Computed values

r2SCAN+rVV10 gives antipolar orthorhombic HfO₂ (space group Pbca) with substitutional yttrium at 6.25% of cation sites, charge-compensating vacancies at 1.56% of O sites and uncompensated vacancies at another 1.56% of O sites (stress-free, one quasi-random Hf30Y2O62 cell) (remark: not checked against measurements) an E − E_Pca2_1 of -9.7 meV per formula unit. GGA-PBEsol predicts that H at the [1-210](10-13) STGB in hcp Ru (tilt axis [1-210], boundary plane (10-13)) (one solute atom per 0.67 nm²) (remark: the same calculation in r2SCAN missed its lab check) has a lowest segregation energy, referenced to an interstitial site in bulk Ru (negative values favour segregation) of -0.26 eV. transition-state theory on optB88-vdW//r2SCAN+rVV10 predicts that the reaction Hf(NEtMe)4 → Hf(NEtMe)3* + NEtMe* (Hf(NEtMe)4 = tetrakis(ethylmethylamido)hafnium) at a full inhibitor layer of 3-hexyne (bound by hexyne → C6H9* + ½ H2; 3.4 per nm²) on W(110) (clean surface) (1.48 nm² cell, gas at 10 Pa) (remark: not checked against measurements; from a constrained structure, not a true saddle; with estimated vibrations) has a log10 of the first-order rate constant for reaction of the adsorbed species, in s⁻¹, at 250 °C of -45.7. r²SCAN gives a Sr_Pb center in orthorhombic PZO (on the 4h site with 8 O neighbours at a mean 2.73 Å) (remark: this charge state isn't settled) a nearest-neighbour distance d_NN of Sr (neighbour: O), charge +1 of 2.55 Å, a Sr off-site displacement, q = +1 of 0.15 Å, a nearest-neighbour distance d_NN of Sr (neighbour: O), charge -2 of 2.63 Å and a Sr off-site displacement, q = -2 of 0.16 Å.